DFT results

Ca2AgIn8 [P4/mmm], neutral In vacancy (V(In)) (site 1 of 3), 33-atom cell, from the pure elements by DFT-r2SCAN => E_f 0.64 eV
antiperovskite La3InO [Pm-3m], neutral O vacancy (V(O)), 40-atom cell, from the pure elements by DFT-PBEsol => E_f 7.08 eV